| compound | symmetry | system | theory | remark | result |
|---|---|---|---|---|---|
| Zn₂SnGeN₄ | Pmn2₁ | N-site P (P_N) (site 1 of 3), 1 in 16 | PBEsol+U | - | calculated largest eigenvalue gap in the neighborhood of the Fermi level 0.386 eV; calculated HOMO-LUMO gap 0.386 eV |
| Eu₂GeAs₂ | Cmc2₁ | - | MACE-MPA-0 (machine-learned potential) | - | formation enthalpy -0.9 eV/atom |
| In₅AlN₂As₄ | P3m1 | neutral In vacancy (V_In) (site 4 of 5), 36-atom cell, from the pure elements | r2SCAN+rVV10 | doubtful: it includes the strain energy of another functional's geometry | defect formation enthalpy ΔHf 2.3 eV |
| LaCoC₂ | Cc | Co-site Ni (Ni_Co), 1 in 8 | r2SCAN | - | a 5.466 angstrom; cell parameter along the b axis 5.467 angstrom; unit-cell parameter c 7.418 angstrom; mean distance between the dopant and its 4 nearest neighbours 2.025 angstrom; relative change in volume per atom 0.245 % |
| A15 V₃Al | - | - | HSE06 | - | density of states N(E) averaged over approximately EF ± 0.4 eV 0.707 states/eV per atom; spin polarisation of the electronic states near the Fermi level -44.52 %; maximum spin magnetic moment on a single atom 0.556 Bohr magnetons |
| Zr₂TiNb₃N₆ | P3m1 | neutral N vacancy (V_N) (site 5 of 6), 48-atom cell | PBEsol | - | density of states N(E) averaged over approximately EF ± 0.4 eV 0.371 states/eV per atom |
| Cd₇Se₂Te₅ | R3m | neutral interstitial H atom (Hᵢ), 42-atom cell | PBEsol | doubtful: the moment doesn't fit the electron count, so bands are partly filled on this k-mesh | total spin moment ms of the cell 0.556 Bohr magnetons; maximum spin magnetic moment on a single atom 0.037 Bohr magnetons |
| Mg₂CdZn₂Se₅ | I-4m2 | - | OFR2 | - | calculated largest eigenvalue gap in the neighborhood of the Fermi level 1.601 eV; calculated HOMO-LUMO gap 1.601 eV |
| Cs₂SnCl₂At₂ | I4/mmm | Sn-site Ga (Ga_Sn), 1 in 5 | r2SCAN | - | calculated largest eigenvalue gap in the neighborhood of the Fermi level 1.416 eV; calculated HOMO-LUMO gap 0.000 eV |
| Mg₃Cd₂Zn₃Se₈ | Pm | Se-site Cl (Cl_Se) (site 7 of 8), 1 in 16 | HSE06 | - | calculated largest eigenvalue gap in the neighborhood of the Fermi level 1.934 eV; calculated HOMO-LUMO gap 0.000 eV |
| SrCaHgP2 | Cmc21 | - | PBEsol | - | electron effective mass m* 0.14 mₑ |
| Sc₃CoRh₂Pt₆ | C2/m | - | HISS | - | calculated energy band gap 0.0 eV |